Computed values

Formula; Case; Theory; Remark; Separation of cation layers 1 and 2 (layer 1 outermost, mean of the two faces) [Å]
a free-standing (001) film of 2 cation layers cut from antipolar orthorhombic (Pbca) Hf0.5Zr0.5O2; indexed on a 10.0 × 5.2 × 5.1 Å cell, Hf and Zr in alternate planes, bare; r²SCAN+rVV10; "not checked against measurements; the film left that phase as it relaxed, and what it became depends on the search"; 2.761